Simulation summary

Q: What does HSE give for an ultrathin sheet of Co<sub>2</sub>AsTe<sub>2</sub>?
A: The DOS within ~0.4 eV of E<sub>F</sub> is 0.164 states/eV per atom.

Q: What does N12 give for a neutral Nb-on-Sn antisite (next to 1 Hf, 4 Nb and 4 Zr) in HfZrNb2Sn2 in I4mm (30-atom cell)?
A: The DOS within ~0.4 eV of E<sub>F</sub> is 0.676 states/eV per atom.

Task: estimate the HISS result for Pd<sub>9</sub>Te<sub>16</sub>N<sub>2</sub> in P1 (middle pair).
Answer: DOS within ~0.4 eV of E<sub>F</sub> 0.276 states/eV per atom

Task: estimate the optB88-vdW result for a neutral Ir vacancy in La4IrPdTe2 in P2/m (32-atom cell).
Answer: DOS within ~0.4 eV of E<sub>F</sub> 0.699 states/eV per atom

Task: estimate the WC result for CuTa<sub>2</sub>Sb<sub>3</sub> in P-4m2.
Answer: DOS within ~0.4 eV of E<sub>F</sub> 0.529 states/eV per atom

Task: estimate the LDA result for Fe<sub>3</sub>Al<sub>2</sub>Ge in P6<sub>3</sub>/mmc.
Answer: DOS within ~0.4 eV of E<sub>F</sub> 0.649 states/eV per atom, spin polarisation near the Fermi level -46.44 % and largest atomic spin magnetic moment 1.685 Bohr magnetons

Q: What does r2SCAN+SOC give for L12 TaIr<sub>3</sub>?
A: The DOS within ~0.4 eV of E<sub>F</sub> is 0.378 states/eV per atom.

Task: estimate the HSE result for Hf incorporated on the W sublattice (site 2 of 3) in TiW<sub>7</sub> in P-4m2 (1 in 28).
Answer: DOS within ~0.4 eV of E<sub>F</sub> 0.554 states/eV per atom

Q: What does HSEsol+SOC give for a neutral missing C atom in Zr<sub>4</sub>InC<sub>2</sub>Se in P-6m2 (32-atom cell)?
A: The DOS within ~0.4 eV of E<sub>F</sub> is 0.284 states/eV per atom.

Q: What does r2SCAN+SOC give for a neutral missing Ag atom in BaAgBi in P-6m2 (24-atom cell)?
A: The DOS within ~0.4 eV of E<sub>F</sub> is 0.293 states/eV per atom.

Task: estimate the r2SCAN+rVV10 result for Co incorporated on the Fe sublattice in FeNi<sub>6</sub>Ge in P4/mmm (1 in 4).
Answer: DOS within ~0.4 eV of E<sub>F</sub> 0.666 states/eV per atom, spin polarisation near the Fermi level -53.98 %, cell spin magnetic moment 24.32 Bohr magnetons and largest atomic spin magnetic moment 3.267 Bohr magnetons

Task: estimate the rev-vdW-DF2 result for CaMg<sub>8</sub>Rh<sub>4</sub> in I4/mmm (remark: doubtful: the average over energy may be far from the value at the Fermi level itself, and can even change the other way).
Answer: DOS within ~0.4 eV of E<sub>F</sub> 0.556 states/eV per atom